First-principles data

monoclinic Rb3Sc7Zr3S15 (Cm) / r2SCAN / mass density 3.35 g/cm^3 / decomposition energy ΔE_d (compound minus competing phases) 52 meV atom⁻¹ / crystal binding energy relative to isolated atoms 5.29 eV per atom / D(E_F) 0.25 per eV per atom
tetragonal Ba3SnS5 (P4/ncc) / r2SCAN+rVV10 / volume per atom 28.4 Å3/atom
Ta4RePt2 (I4/mmm) / r2SCAN / mass density 18.39 g/cm^3 / decomposition energy ΔE_d (compound minus competing phases) 38 meV atom⁻¹ / crystal binding energy relative to isolated atoms 7.78 eV per atom / D(E_F) 0.42 per eV per atom
Ba5Bi2O2 (Pnma), (001) surface / r2SCAN+rVV10 / surface energy σ 0.57 J/m²
orthorhombic Fe2NiSi3 (P2_12_12_1) / r2SCAN / ΔE_f -0.36 eV per atom
Mg31PoTe24S8 (Cm) / HSEsol / calculated electronic band gap 1.67 eV
monoclinic Mg3SnO2(PO4)2 (P2_1/c) / r2SCAN+rVV10 / ΔE_f -2.67 eV per atom
tetragonal Y4MgGaSi2 (I4/mcm) / r2SCAN (remark: the magnetic order is undecided) / largest atom-resolved magnetic moment 0.04 μ_B / magnetization 0.03 T / spin polarization ratio at the Fermi energy (absolute value) 5 % / energy advantage of parallel spin alignment over the best alternative arrangement 0.0 meV per magnetic atom